Crystal; Space group; Functional; Remark; Result
orthorhombic Al3Ga2Sb3As2; Imm2; r2SCAN; -; heat of formation -0.36 eV/atom
trigonal B4P3Sb; P3m1; r2SCAN; -; "unit cell dimension a 3.321 Å; c-axis lattice parameter 11.05 Å; crystallographic density D_x 4.055 g/cm³; mean nearest-neighbor separation 1.997 Å; minimum distance from Sb to its nearest neighbors 2.130 Å; longest Sb bond length in the first coordination shell 2.289 Å"
tetragonal Ba2OTe; P4/nmm; r2SCAN+D4; -; heat of formation -2.50 eV/atom
triclinic AuAsS2; P-1; r2SCAN; -; "harmonic mean of the directional hole effective masses 0.480 m0; isotropic shear modulus μ (Hill approximation) 10.16 GPa; aggregate Young's modulus Y (VRH) 26.81 GPa; highest Γ-point phonon frequency of the simulation cell 421.8 1/cm; Voigt-Reuss-Hill Poisson ratio ν_VRH 0.320; aggregate compressional wave velocity V_P 2.628 km s⁻¹"
tetragonal HfAu3 intermetallic; I4/mmm; PBEsol; -; θ_D from the mean sound velocity 207.3 K
trigonal WMoAgCs3O8; P3m1; HSE06; -; calculated smallest direct gap 5.520 eV
tetragonal Ru4Ti4C3N; I4mm; MACE-MPA-0 (machine-learned potential); -; volume 11.4 Å^3/atom
monoclinic In3Zn2AlPt3Ba3; Cm; optB88-vdW; doubtful: it includes the strain energy of another functional's geometry; enthalpy of mixing ΔH_mix from the R3m end members BaPtZnIn and BaPtAlIn -4.698 meV atom⁻¹